Within harmonic transition-state theory on r2SCAN+rVV10//rev-vdW-DF2, the reaction Si(CH3)(N(CH3)2)* → SiN(CH3)2* + CH3* on Mo(110) (remark: the same calculation in rev-vdW-DF2 missed its lab check on barriers) is found to have a base-10 logarithm of the forward reaction rate constant in s⁻¹ at 200 °C of 4.1, a base-10 logarithm of the forward reaction rate constant in s⁻¹ at 300 °C of 5.7, a base-10 logarithm of the forward reaction rate constant in s⁻¹ at 400 °C of 6.9 and a log10 of the site-normalized backward rate constant in s⁻¹ at unit coverages, 300 °C of 1.8.
the reaction of adsorbed cyclo[C(CC)CCC(CH2)CHCH] with adsorbed O to adsorbed cyclo[C(CC)CCC(CH)CHCH] and OH on Ru(10-15) was studied in harmonic transition-state theory on rev-vdW-DF2 (remark: this method missed its lab check on barriers), where its log10 of the forward rate constant in s⁻¹ at 200 °C, per site at unit coverages equals -7.2, its log10 of the forward rate constant in s⁻¹ at 300 °C, per site at unit coverages equals -3.6, its log10 of the forward rate constant in s⁻¹ at 400 °C, per site at unit coverages equals -1.1 and its log10 of the site-normalized backward rate constant in s⁻¹ at unit coverages, 300 °C equals 1.5.
the dissociation of adsorbed CCCC into 2 adsorbed C2 on Si-terminated IrSi(011) (lattice parameters b < a < c) was studied in harmonic transition-state theory on r2SCAN+rVV10//rev-vdW-DF2 (remark: the same calculation in rev-vdW-DF2 missed its lab check on barriers), where its base-10 logarithm of the forward reaction rate constant in s⁻¹ at 200 °C equals -5.7, its base-10 logarithm of the forward reaction rate constant in s⁻¹ at 300 °C equals -2.5, its base-10 logarithm of the forward reaction rate constant in s⁻¹ at 400 °C equals -0.3 and its log10 of the site-normalized backward rate constant in s⁻¹ at unit coverages, 300 °C equals 2.2.
Within harmonic transition-state theory on optB88-vdW//rev-vdW-DF2, the elementary step CHNC* + * → CH* + CN* on Rh(111) (remark: the same calculation in rev-vdW-DF2 missed its lab check on barriers) is found to have a base-10 logarithm of the forward reaction rate constant in s⁻¹ at 200 °C of 7.6, a base-10 logarithm of the forward reaction rate constant in s⁻¹ at 300 °C of 8.6, a base-10 logarithm of the forward reaction rate constant in s⁻¹ at 400 °C of 9.3 and a log10 of the site-normalized backward rate constant in s⁻¹ at unit coverages, 300 °C of 1.2.
Within harmonic transition-state theory on rev-vdW-DF2, CF3CHO(a) → CF3CO(a) + H(a) on the Ir(111) facet (remark: this method missed its lab check on barriers; the saddle is mainly another motion than the bond's breaking) is found to have a base-10 logarithm of the forward reaction rate constant in s⁻¹ at 200 °C of 11.1, a base-10 logarithm of the forward reaction rate constant in s⁻¹ at 300 °C of 11.3, a base-10 logarithm of the forward reaction rate constant in s⁻¹ at 400 °C of 11.4, a log10 of the site-normalized backward rate constant in s⁻¹ at unit coverages, 300 °C of 5.3 and a log10 of the reaction probability per incident gas molecule at 300 °C of 0.0.
Within harmonic transition-state theory on rev-vdW-DF2, the elementary step CH2C* → CHC* + H* on the Si-terminated (011) surface of MnP-type RhSi (axes b < a < c) (remark: this method missed its lab check on barriers) is found to have a base-10 logarithm of the forward reaction rate constant in s⁻¹ at 200 °C of 2.2, a base-10 logarithm of the forward reaction rate constant in s⁻¹ at 300 °C of 4.1, a base-10 logarithm of the forward reaction rate constant in s⁻¹ at 400 °C of 5.4 and a log10 of the site-normalized backward rate constant in s⁻¹ at unit coverages, 300 °C of 5.3.
Within harmonic transition-state theory on rev-vdW-DF2, the chlorine-transfer step Cp2ScCl* + AlCl3* → Cp2Sc* + AlCl4* on Al3Sc(111) with Al/Sc termination (remark: this method missed its lab check on barriers; further bonds break past the saddle) is found to have a log10 of the forward rate constant in s⁻¹ at 200 °C, per site at unit coverages of 6.0, a log10 of the forward rate constant in s⁻¹ at 300 °C, per site at unit coverages of 7.2, a log10 of the forward rate constant in s⁻¹ at 400 °C, per site at unit coverages of 8.1 and a log10 of the site-normalized backward rate constant in s⁻¹ at unit coverages, 300 °C of 13.1.
Ta(C2H5)F4(ads) → TaF4(ads) + C2H5(ads) on Al3Ta(110) with Al termination was studied in harmonic transition-state theory on RPBE//rev-vdW-DF2 (remark: the saddle has no imaginary mode on a rigid slab; the saddle is mainly another motion than the bond's breaking), where its base-10 logarithm of the forward reaction rate constant in s⁻¹ at 200 °C equals 9.9, its base-10 logarithm of the forward reaction rate constant in s⁻¹ at 300 °C equals 10.4, its base-10 logarithm of the forward reaction rate constant in s⁻¹ at 400 °C equals 10.8 and its log10 of the site-normalized backward rate constant in s⁻¹ at unit coverages, 300 °C equals 5.9.